Crystal; Symmetry; System; Functional; Remark; Result
La4SeS3Cl4; Pm; -; LDA; doubtful: it includes the strain energy of another functional's geometry; energy of mixing ΔE_mix (reference states: LaSeCl and LaSCl, both in space group Pnma) 2.997 meV per atom
PbSnSSe; R3m; -; B1WC; -; calculated electronic band gap 0.4 eV
ZnHgSe2; P3m1; -; r²SCAN; -; lowest optical-branch frequency at the BZ center (negative for an imaginary mode) 16.36 cm⁻¹
ordered Hg0.2Zn0.8Se0.2Te0.8; Cm; (001) biaxial strain, ε = +1.5%; r²SCAN; -; atomic volume 29 Å^3/atom